| formula | space group | system | functional | remark | result |
|---|---|---|---|---|---|
| wurtzite-structure ZnO with 4.17% of its cation sites occupied by Mn | - | unstressed single-domain crystal, disorder represented by a single Zn46Mn2O48 quasirandom cell | HSE06 | not checked against measurements | e33 1.16 C/m2; e31 -0.57 C/m2; e15 -0.43 C/m2; effective e31 of a clamped film -1.13 C/m2 |
| amorphous oxide with a metal composition of In:Ga:Zn = 2:3:1 | - | Zn atom (bonded to 5 O; 3.80 Å from the defect) at an O vacancy holding two H (charge 0; as two H on metals; the missing O was bonded to 1 In and 2 Ga; nearest metals Ga at 2.0 Å, In at 2.1 Å, Ga at 2.5 Å, In at 3.0 Å and Ga at 3.4 Å) | LAK on r2SCAN geometries | such values missed their lab check; a learned potential made the glass | ⁶⁷Zn quadrupole coupling C_Q (eQV_zz/h) 19.4 MHz |
| gaseous SbOF3 | - | name: trifluorooxoantimony | G0W0@ωB97X-D3(BJ)//ωB97X-D3(BJ) | not checked against measurements | electron binding energy of occupied level 8, numbered downward from the highest with degenerate levels taken together 29.6 eV; electron binding energy of occupied level 9, numbered downward from the highest with degenerate levels taken together 38.1 eV |
| monoclinic (P21/c) Hf0.5Zr0.5O2 with Tm on 12.5% of the cation sites and compensating vacancies on 3.12% of the O sites | - | stress-free, one quasi-random Hf14Zr14Tm4O62 cell | r2SCAN | not checked against measurements | ΔE vs. Pca2_1 -31.3 meV per formula unit |
| Pt(111) clean surface | - | reaction MoF6 → MoF5* + F* (dissociative adsorption), A = 1.07 nm² per surface cell | RPBE//r2SCAN+rVV10 | r2SCAN+rVV10 missed its lab check on barriers; a structure isn't fully relaxed; its electronic state is in doubt; no saddle was found | barrier height referenced to the adsorbed state 1.37 eV; E_a,overall (largest energy increase from any state to a later one) 1.71 eV |
| otherwise hydrogen-covered germanium (001)-(2×1) surface | - | reaction Sb(CH3)3(g) → Sb(CH3)2* + CH3* (dissociative adsorption) at the two atoms of one dimer (bare Ge and bare Ge), A = 2.56 nm² per surface cell | RPBE//r2SCAN+rVV10 | not checked against measurements; one fragment hasn't reached its own site; other bonds change too | reaction energy ΔE, separated reactants → product -0.65 eV |
| rhombohedral lanthanum aluminum oxide | R-3c, rhombohedral | calcium dopant on a lanthanum site next to hydrogen in an interstitial position (Ca_La–H_i), charge 0, C1 symmetry, local vibrational mode: the highest of 3, mainly a stretch of O-H | HSE06 at r2SCAN's lattice | rough, as the stretch pulls hard on its neighbours | wave number within the harmonic approximation 3311 cm-1 |
| hydroxylated monoclinic HfO2(-111), with 2.3 terminal OH and 2.3 bridging OH per nm² | - | reaction O-HfCl3* + O → O-HfOCl2* + Cl (ligand's substitution by a radical; following O-H* + HfCl4 → O-HfCl3* + HCl; the grafted Hf is bonded to two O and one OH of the surface), in-plane supercell area of 1.31 nm² | rev-vdW-DF2//r2SCAN+rVV10 | not checked against measurements | energy of the separated products relative to the separated reactants -0.71 eV |
| fluorinated α-Al2O3(0001) with 10.2×10¹⁴ F/cm² | - | ligand transfer F* + BBr3 → Br* + BFBr2, which hands Br to a top Al atom (originally bonded to 2 O and 2 F), surface area of 1.37 nm² per cell | ωB97M-V//r2SCAN+rVV10 | r2SCAN+rVV10 missed its lab check on barriers; no saddle was found; the starting site has a lower form | max_(i<j) (E_j − E_i) along the reaction path, including desorption 0.49 eV |
| SiMe3(NMe2) adsorbed on fluorinated bixbyite Y2O3(111), with 9.3 F per nm² | - | coverage 0.52 per nm², intact | r2SCAN+rVV10 | not checked against measurements; one of several forms of this termination | adsorption energy (negative if bound) -1.01 eV |
| zinc-blende ZnS | - | sulfur divacancy (V_S–V_S), charge 0, atom: Zn with 2 S at 2.41 to 2.47 Å and 2 Zn at 2.64 to 2.86 Å, part of the defect | r2SCAN | - | ground-state Bader charge of Zn 0.38 e; Zn Bader charge variation ΔQ with respect to the perfect lattice -0.56 e |
| α-cristobalite SiO2(101) at a hydroxyl coverage of 4.9 nm⁻² (one OH per silanol Si) | - | reaction O-GaCl2* + H2O → O-GaCl(OH)* + HCl (co-reactant's ligand exchange; following O-H* + GaCl3 → O-GaCl2* + HCl; the grafted Ga is bonded to one O and one OH of the surface), in-plane supercell area of 1.63 nm² | rev-vdW-DF2//r2SCAN+rVV10 | not checked against measurements | energy change on reactant adsorption (adsorbed minus separated) -0.90 eV; energy of the separated products relative to the separated reactants 0.44 eV; reaction energy ΔE from non-interacting reactants to adsorbed products, desorption not included 0.25 eV; desorption energy of the gas-phase product 0.19 eV |
| hydroxylated wurtzite ZnO(0001) surface with 5.6 OH per nm² in bridge sites | - | Si atom (in H8NSi3; bonded to 4 H and N) of reacted trisilylamine (split into H8NSi3 (on O and Zn) and H (on Zn)), surface coverage 0.92 nm⁻² | PBEsol ΔSCF on r2SCAN+rVV10 geometries | its lab check passed, but had no case like this; the slab has an unscreened polarization field; the slab's own field lowers the top's lines by roughly 0.2 eV against the substrate's; other products may be lower | Si 2p3/2 binding energy (referenced to the vacuum level of the adsorbate-free surface, calibrated to one measured line) 103.98 eV |
| bare Ta(110) | - | surface Ta atom (bonded to H and 10 Ta, and to N and Si of the adsorbate; 0.2 Å above the adsorbate-free surface's top heavy atom) beside reacted trisilylamine (split into H3NSi3 (on Ta) and 6 × H (on Ta)), coverage 0.81 per nm² | PBEsol ΔSCF on r2SCAN+rVV10 geometries | its lab check passed, but had no case like this; other products may be lower | Ta 4f7/2 binding energy (referenced to the Fermi level, calibrated to one measured line) 22.43 eV; Ta 4f7/2 chemical shift referenced to the substrate's own Ta 4f7/2 line 0.86 eV |
| dissociation of adsorbed SiHCl3 into adsorbed SiCl3 and adsorbed H on the Si-terminated (011) surface of IrSi (b < a < c setting) precovered with 7.6 Cl per nm² | - | in-plane cell area 1.57 nm² | harmonic transition-state theory on RPBE//rev-vdW-DF2 | the layer rearranges into a higher form than its reference, and a lower one may exist; may be too fast, as any rise to the separated fragments isn't counted | decadic logarithm of the reactive sticking coefficient at 300 °C in the absence of blocking by the layer -30.9 |
| gas-phase protolysis Ir(EtCp)(CO)2 + HI → IrI(CO)2 + EtCpH | - | EtCpH: 1-ethylcyclopentadiene | r2SCAN-D4//ωB97X-D3(BJ) | the same calculation in ωB97M-V missed its lab check on activation energies | enthalpy barrier at 298 K with respect to the free reactants on the singlet potential energy surface 71.2 kJ mol⁻¹ |
| solid Y(hfac)3(C4H6N2)2 (C4H6N2 has SMILES Cn1ccnc1) | - | ordered C2/c representation of a disordered molecular crystal, 2-formula-unit primitive cell, hypothetically packed as in the analogous Dy compound | rev-vdW-DF2 | - | ρ_calc 1.791 g/cm3; lattice parameter along the unique axis 10.628 Å; Γ-point frequency of the lowest optical branch 14 cm-1 |
| amorphous Ga2O3 | - | O atom (neighbours Ga at 1.84 Å (which has 4 O), Ga at 1.87 Å (5 O), Ga at 2.06 Å (5 O)), defect-free, quenched sample 7, 1 eV broadening, energy scale calibrated to ZnO's measured peak | r2SCAN with half a core hole | not checked against measurements; a learned potential made the glass | height of the only peak in the O K-edge absorption cross-section 1.36 Mb |
| RuCp2 adsorbed on Ru(10-15) precovered with 8.9 NH per nm² | - | 1.69 nm² cell | rev-vdW-DF2 | this method missed its lab check on clean surfaces; an adsorbed state may be short-lived; it binds differently on the clean surface | adsorption energy difference from the bare surface (positive if weaker) 2.57 eV |
| amorphous In-Ga-Zn oxide (In:Ga:Zn = 1:3:2) | - | O atom (neighbours Ga at 1.79 Å (which has 4 O), Ga at 1.96 Å (5 O), In at 2.33 Å (4 O); 3.23 Å from the defect) at an O vacancy with one H 2.5 Å away (charge -1; as H on metal; the missing O was bonded to 2 In, 1 Ga and 1 Zn; the metals nearest to the vacant site are In at 1.8 Å, In at 1.9 Å, Ga at 2.3 Å, Zn at 2.5 Å and Zn at 3.7 Å) | r2SCAN | not checked against measurements; a learned potential made the glass; metals trap two of the electrons, and in HSE06 such forms are almost never as stable as charge +1; without the cell's charged background, about 0.2 eV higher per unit of positive charge; with the core hole its sign may differ | initial-state contribution to the O 1s binding energy shift from the average over O atoms in the defect-free film -0.38 eV; ΔE_B(O 1s, initial state) with respect to the same site in the defect-free cell -0.52 eV |
| gaseous S(OEt)2⁻ | - | doublet, anion of: diethoxosulfur | ωB97X-D3(BJ) | - | S–O distance (center to ligand) 1.858 Å; angle subtended at S by two O atoms 160 deg |
| cubic diamond (carbon) | - | substitutional nickel (Ni_C), charge +1, spin 1/2, about C2v symmetry, nucleus: C with 4 C at 1.52 to 1.56 Å, 2.47 Å from the atom with the most spin, mean of 4 alike | HSE06 | - | smallest-magnitude principal value of the ¹³C hyperfine tensor -8.74 MHz; intermediate-magnitude principal value of the ¹³C hyperfine tensor -10.5 MHz; largest-magnitude principal component of the carbon-13 HFC tensor -11.5 MHz; core-polarization contribution to the ¹³C isotropic hyperfine coupling constant 0.85 MHz |
| Mg in place of Ti paired with a vacancy of O at the 180° domain wall on (100) in tetragonal BaTiO3 | - | with a and b clamped to SrTiO3, charge 0, defect at (0.5, 0.5, 0.5) and (0.5, 0.5, 0) of the non-polar parent's cell, one defect per 65 Å² of wall | LDA on r2SCAN+rVV10 geometries | not checked against measurements; the defect partly reverses its neighbours | defect binding energy at the domain wall, where positive values favor binding 0.023 eV; absolute domain-to-domain energy difference of the defect 0.045 eV |
| post-reactive complex in the gas-phase abstraction reaction of GaF3 with GeH3 to give GaF2 and GeH3F | - | multiplicity = 2 | PW6B95-D3(BJ)//ωB97X-D3(BJ) | not checked against measurements | enthalpy relative to the separated reactants at 298 K -84.3 kJ mol⁻¹ |
| hafnon (hafnium(IV) silicate) | - | cobalt dopant on a hafnium site (Co_Hf), total magnetization (μB): 4 for q = -1, 3 for q = -2 | HISS | such values missed their lab check | vertical emission energy for radiative capture of an electron by the defect in charge state -1 4.34 eV; vertical photoionization energy for electron emission from charge state -2 6.53 eV; vertical PL energy, valence band hole captured by the defect at q = -2 1.68 eV; vertical valence-band-to-defect transition energy, initial charge -1 3.87 eV |
| non-crystalline In-Zn oxide of metal composition In:Zn = 1:2 | - | O atom (neighbours Zn at 1.83 Å (which has 3 O), Zn at 2.07 Å (4 O), Zn at 2.08 Å (4 O), Zn at 2.09 Å (4 O); 2.38 Å from the defect) at an O vacancy (charge +2; the missing O was bonded to 1 In and 3 Zn; nearest metals Zn at 2.1 Å, Zn at 2.3 Å, In at 2.6 Å, Zn at 2.9 Å and Zn at 2.9 Å), broadening of 1 eV, energy axis shifted so the ZnO peak matches experiment | LAK with a full core hole on r2SCAN geometries | such values missed their lab check; a learned potential made the glass | photon energy at which the O K-edge absorption cross section first reaches 0.25 Mb 531.31 eV; spectral centroid E_c of the oxygen K-edge absorption in the range 528 to 548 eV 538.34 eV; photon energy of the 1st of 4 absorption maxima at the oxygen K edge 533.2 eV; O K-edge XAS peak position (peak 2 of 4) 534.7 eV; position of the 3rd of 4 oxygen K-edge X-ray absorption peaks 537.9 eV; position of the 4th of 4 absorption peaks at the O K edge 543.7 eV |
| wurtzite InN | P63mc | vacancy on N's site, charge +1, no free-carrier scattering, 1e20 defects/cm³, averaged over directions | HSE06 (partly with r2SCAN force constants) + T-matrix and Boltzmann transport | the same calculation in r2SCAN missed its lab check on dopants that give free carriers; the defect's scattering is probably a little low; a lower structure may have been missed; this charge state may not be the stable one | κ_ph at T = 200 K 60.3 W m⁻¹ K⁻¹; κ_ph at T = 400 K 36.0 W m⁻¹ K⁻¹; κ_ph at T = 600 K 26.5 W m⁻¹ K⁻¹ |
| non-crystalline InGaZnO4 carrying 6.9 OH per nm² of surface | - | C atom (in C8H23N2Si; bonded to 2 H, N and C; one of 4 alike) of reacted SiH2(NEt2)2 (turned into C8H23N2Si (with H from the slab, on Ga and O)), surface coverage 0.43 nm⁻² | PBEsol ΔSCF on r2SCAN+rVV10 geometries | its lab check passed, but had no case like this; one small patch, and a learned potential made the glass; the surface is metastable, as it has a lower form; other products may be lower | C 1s binding energy (referenced to the vacuum level of the adsorbate-free surface, calibrated to one measured line) 290.73 eV |
| non-crystalline In-Ga oxide of metal composition In:Ga = 2:1 | - | O atom (bonded to 4 In at 2.09 to 2.52 Å), defect-free, melt-quenched sample 3 | r2SCAN | such values missed their lab check; a learned potential made the glass | ¹⁷O NMR quadrupolar coupling parameter C_Q 3.35 MHz; asymmetry parameter η of the electric field gradient tensor 0.31 |
| wurtzite gallium mononitride | - | manganese dopant on a gallium site next to a scandium dopant on a gallium site (Mn_Ga–Sc_Ga), charge 0, spin 2, about Cs symmetry, nucleus: Ga with 4 N at 1.94 to 1.95 Å, 3.13 Å from the atom with the most spin, mean of 2 alike | DD-PBE0 on HSE06 geometries | the isotropic part lacks core polarization | ⁶⁹Ga isotropic hyperfine coupling 15.0 MHz; axial hyperfine coupling constant b of ⁶⁹Ga (with A∥ = a + 2b) 0.92 MHz |
| bond-breaking step that turns adsorbed AlHCl2 into adsorbed AlCl2 plus hydrogen adatom on Al/Ru-terminated RuAl(110) | - | - | harmonic transition-state theory on r2SCAN+rVV10//rev-vdW-DF2 | the same calculation in rev-vdW-DF2 missed its lab check on barriers; the slab's lower magnetic state isn't used | log10 of the forward rate constant in s⁻¹ at 200 °C 12.7; log10 of the forward rate constant in s⁻¹ at 300 °C 12.8; log10 of the forward rate constant in s⁻¹ at 400 °C 12.9; log10 of the reactive sticking coefficient at 300 °C 0.0 |
| cyclo[C(CHCH2)CCHCHCH] adsorbed on Al-terminated NiAl(100) | - | - | rev-vdW-DF2 | this method missed its lab check | E_f (vs. CH4(g), H2(g)) 5.89 eV |